Calculated properties

1. low-density a-InGaZnO₄ (ρ = 5.53 g/cm³), Ga atom (bonded to 4 O; 3.43 Å from the defect) at interstitial H (charge -1; as H on metal; nearest metals Ga at 1.7 Å, Ga at 2.0 Å, Zn at 2.9 Å, Ga at 2.9 Å and Ga at 3.4 Å): r2SCAN (remark: such values missed their lab check; a learned potential made the glass; usually not the lowest form at this charge; includes a lasting rearrangement of the glass) C_Q (e²qQ/h) of ⁷¹Ga 15.3 MHz, EFG asymmetry parameter η 0.57